Computed values

[optB88-vdW] CsScSe2 [C2/c] (remark: doubtful: it includes the strain energy of another functional's geometry): energy of formation = -1.58 eV/atom